| crystal | space group | case | functional | remark | surface energy σ [J/m²] |
|---|---|---|---|---|---|
| C6 Hf3 Nb2 Ta1 | C2/m, no. 12 | (010)-oriented surface, slab thickness = 14.4 Å | HSE06 | doubtful: it includes the strain energy of another functional's geometry | 3.6 |
| C2 Hf3 N1 | P-3m1, no. 164 | (10-10)-oriented surface, slab thickness = 11.2 Å | PET-OMAD-S (machine-learned potential) | - | 3.9 |
| L12 TiIr₃ | - | (111)-oriented surface, slab thickness = 11.1 Å | PBEsol | - | 2.9 |
| BaIn2Ga | Amm2 | (010) surface, 12.6 Å film | PET-OMAD-S (machine-learned potential) | - | 0.4 |
| TiTaSn | I4/mmm | (001) surface, 14.6 Å film | PET-OMAD-S (machine-learned potential) | - | 0.8 |
| Br6 Cs2 Na1 Ti1 | Fm-3m, no. 225 | (110)-oriented surface, slab thickness = 11.5 Å | PBEsol | - | 0.2 |
| RhZnSn | F-43m | (110) surface, 10.7 Å film | PET-OMAD-S (machine-learned potential) | - | 1.1 |
| Co1 Ga1 Zr4 | P4/mcc, no. 124 | (101)-oriented surface, slab thickness = 4.1 Å | vdW-DF-C09 | doubtful: it includes the strain energy of another functional's geometry | 2.1 |
| In2 Ni1 Sc2 Sn4 | Cmmm, no. 65 | (100)-oriented surface, slab thickness = 6.3 Å | HISS | doubtful: it includes the strain energy of another functional's geometry | 1.0 |
| HfZrAg | I4mm | (110) surface, 4.5 Å film | r2SCAN | - | 1.8 |
| Ba1 Si1 Zn1 | P6₃/mmc, no. 194 | (11-20)-oriented surface, slab thickness = 8.6 Å | BEEF-vdW | doubtful: it includes the strain energy of another functional's geometry | 0.7 |
| As2 Ba1 Ca1 Zn1 | Cmc2₁, no. 36 | (110)-oriented surface, slab thickness = 8.4 Å | HSEsol | doubtful: it includes the strain energy of another functional's geometry | 0.9 |
| vacancy-ordered double perovskite cesium hafnium bromide | - | (111)-oriented surface, slab thickness = 6.2 Å | HSE12s | doubtful: it includes the strain energy of another functional's geometry | 0.1 |
| Bi3 Br2 Na1 O4 | Amm2, no. 38 | (110)-oriented surface, slab thickness = 3.9 Å | PBEsol | - | 0.4 |
| MgTi4Rh5 | P4/mmm | (110) surface, 8.8 Å film | PET-OMat-S (machine-learned potential) | - | 1.6 |
| Cu1 Ru1 Zn2 | Fm-3m, no. 225 | (110)-oriented surface, slab thickness = 4.2 Å | HSE06 | doubtful: it includes the strain energy of another functional's geometry | 1.4 |
| Rh3 W1 | P6₃/mmc, no. 194 | (10-11)-oriented surface, slab thickness = 6.4 Å | PET-OMAD-S (machine-learned potential) | - | 2.9 |
| Sb1 Te1 Y2 | P4/mmm, no. 123 | (110)-oriented surface, slab thickness = 15.3 Å | HISS+SOC | doubtful: it includes the strain energy of another functional's geometry | 0.5 |
| Ag1 Ba1 Si1 | P6₃/mmc, no. 194 | (11-20)-oriented surface, slab thickness = 6.6 Å | HISS | doubtful: it includes the strain energy of another functional's geometry | 0.7 |
| Ga1 Pd1 Sc1 | Pnma, no. 62 | (001)-oriented surface, slab thickness = 15.0 Å | MACE-MPA-0 (machine-learned potential) | - | 1.5 |
| Pt2GeSi2 | P21/m | (010) surface, 5.4 Å film | HSE06 | doubtful: it includes the strain energy of another functional's geometry | 1.3 |
| Cu1 S2 Y1 | P2₁2₁2₁, no. 19 | (001)-oriented surface, slab thickness = 12.4 Å | PET-OMat-S (machine-learned potential) | - | 0.5 |
| Ac1 At3 | P6₃/m, no. 176 | (0001)-oriented surface, slab thickness = 12.3 Å | sX-LDA | doubtful: it includes the strain energy of another functional's geometry | 0.3 |
| Ca5 Sr1 Zn6 | Cmmm, no. 65 | (010)-oriented surface, slab thickness = 7.8 Å | r2SCAN | - | 0.8 |
| MgIrO4 | P21/c | (001) surface, 7.5 Å film | r2SCAN | - | 1.4 |
| ordered IrIn₀.₅Ga₀.₅ | P4/mmm, no. 123 | (110)-oriented surface, slab thickness = 12.6 Å | HSE12s+SOC | doubtful: it includes the strain energy of another functional's geometry | 1.8 |
| Cd1 Pb2 Se4 Sn1 | R3m, no. 160 | (11-20)-oriented surface, slab thickness = 6.3 Å | PBEsol | - | 0.5 |
| N2 O1 Ta1 Y1 | Pmc2₁, no. 26 | (010)-oriented surface, slab thickness = 6.1 Å | AM05 | doubtful: it includes the strain energy of another functional's geometry | 0.7 |
| B4 Ru1 U1 | Cmmm, no. 65 | (010)-oriented surface, slab thickness = 9.3 Å | r2SCAN | - | 2.9 |
| Ag2 Al2 Co1 | R3m, no. 160 | (11-20)-oriented surface, slab thickness = 4.2 Å | HSE06 | doubtful: it includes the strain energy of another functional's geometry | 1.1 |
| Bi1 In1 Mg1 Sn1 | P4mm, no. 99 | (110)-oriented surface, slab thickness = 12.2 Å | r2SCAN+SOC | doubtful: it includes the strain energy of another functional's geometry | 0.3 |
| silver ferrite | C2/c, no. 15 | (001)-oriented surface, slab thickness = 7.4 Å | r2SCAN | doubtful: it includes the strain energy of another functional's geometry | 0.3 |